r2SCAN predicts that tetragonal Co3FeSi4Y2 [P-4m2] has an ε_2^inter(3 eV) of 11 and an ε_2^inter(5 eV) of 7.4. r2SCAN predicts that hexagonal AsPdSc [P63mc] has an ε_2^inter(3 eV) of 17 and an ε_2^inter(5 eV) of 9.2. r2SCAN gives Sc4PdPt3 [P4/mmm] an ε_2^inter(0.5 eV) of 33, an ε_2^inter(0.75 eV) of 12, an ε_2^inter(1 eV) of 9.6, an ε_2^inter(1.25 eV) of 9.4, an ε_2^inter(1.5 eV) of 7.4 and an ε_2^inter(2 eV) of 6.0. r2SCAN gives cubic NiRuScY [F-43m] an ε_2^inter(0.5 eV) of 89, an ε_2^inter(0.75 eV) of 65, an ε_2^inter(1 eV) of 47, an ε_2^inter(1.25 eV) of 26, an ε_2^inter(1.5 eV) of 16 and an ε_2^inter(2 eV) of 11.